| Compound | Symmetry | Theory | Shear modulus [GPa] | Young's modulus [GPa] |
|---|---|---|---|---|
| HoPdZn | P-62m | DFT (r2SCAN) | 27 | 74 |
| Hg4CdAs2I4 | P21 | r2SCAN+rVV10 | 6 | 18 |
| Br2FHo | #194 | r2SCAN+rVV10 | 17 | 44 |
| InScZr2 | #123 | DFT (r2SCAN) | 41 | 106 |
| K2Sn3O7 | Pnma | DFT (r2SCAN) | 47 | 122 |
| Ag2SeSnTe3Zn | #8 | r2SCAN+rVV10 | 14 | 39 |
| Fe4MnSi3 | #229 | DFT (r2SCAN) | 175 | 432 |
| Co4Y3 | #71 | DFT (r2SCAN) | 38 | 99 |